| crystal | space group | functional | aa component of the lattice thermal conductivity tensor at 300 K (BTE with r2SCAN force constants) [W/(m·K)] | κ_lat,b (300 K, BTE, r2SCAN) [W/(m·K)] | r2SCAN BTE lattice thermal conductivity along c at 300 K [W/(m·K)] | phonon mean free path at 50% cumulative lattice thermal conductivity at 300 K (BTE, r2SCAN) [nm] | average lattice thermal conductivity κL at 300 K without isotope scattering (Boltzmann transport equation, r2SCAN) [W/(m·K)] | fractional four-phonon contribution to the inverse lifetime of heat-carrying phonons at 300 K from Boltzmann transport theory at the r2SCAN level [%] |
|---|---|---|---|---|---|---|---|---|
| rhombohedral ScAlB2O6 | R-3 | r2SCAN | 22.80 | 22.80 | 19.77 | 44.8 | 21.98 | 3.0 |